| Compound | Space group | Case | lab value | Functional | Remark | Result |
|---|---|---|---|---|---|---|
| Ta5Mo | Cmmm | - | - | EAM (force field) | - | lowest optical phonon frequency at Γ (imaginary shown as negative) 69.77 cm⁻¹ |
| Mn2CoPb | F-43m | - | - | SOGGA | - | near-Fermi-level density of states (DOS, window half-width ≈ 0.2 eV) 1.320 states/eV per atom; Fermi-surface average of v_F 2.115 10⁵ m/s; DOS spin polarization near E_F -51.40 %; elastic constant C11 93.04 GPa; elastic constant C12 101.7 GPa; elastic constant C44 62.63 GPa |
| copper cyanide | P6mm | - | CuCN (phase not stated): formation enthalpy = 95 kJ/mol (298 K) | PET-MAD-S 1.6+D3(BJ) (machine-learned potential) | doubtful: it relaxed to a cell whose proportions differ from the given one's by over 8% | ΔH_f 0.33 eV per atom |
| CdHg4S2Se3 | Imm2 | - | - | HSE | - | ΔH_f -0.38 eV per atom |
| Ti2MnSe3S3 | Cm | - | - | r2SCAN-L | - | near-Fermi-level density of states (DOS, window half-width ≈ 0.2 eV) 0.190 states/eV per atom; DOS spin polarization near E_F 8.54 %; largest local spin magnetic moment μ_spin 3.020 Bohr magnetons |
| TiTa2SnC4 | R3m | - | - | GGA-PBEsol | - | ΔH_f -0.18 eV per atom |
| Sr2SnCl8 | C2/m | - | - | HSE | - | calculated direct band gap 3.404 eV; harmonic average of the effective mass of holes over crystal directions 1.313 m_0; median energy of optical transitions 10.25 eV |
| PtPd2Ga | P4/mmm | - | - | LDA | - | near-Fermi-level density of states (DOS, window half-width ≈ 0.2 eV) 0.840 states/eV per atom; Fermi-surface average of v_F 3.430 10⁵ m/s |
| cubic caesium manganese chloride | - | +3% biaxial strain parallel to (001) | unstrained CsMnCl3 (CsMnCl3 I (rhombohedral, 9-layer), R-3m): density = 3.49 g/cm³ (X-ray density) | GGA-PBEsol | - | crystal density 3.749 g/cm³; average nearest-neighbor distance 2.722 Å; shortest Cl–X distance (X in the first shell) 2.449 Å; longest Cl bond length in the first coordination shell 2.579 Å; ε_zz (z normal to the (001) plane) -2.162 % |
| RbPrS2 | R-3m | +0.75% biaxial strain parallel to (0001) | - | GGA-PBEsol | - | net magnetic moment μ 0.50 Bohr magnetons per atom |
| Mg5HgS4Te2 | P3m1 | - | - | GGA-PBEsol | - | bulk elastic modulus 48 GPa |
| AgBiSiSe4 | I-4 | - | - | MS2 | - | calculated direct band gap 1.466 eV |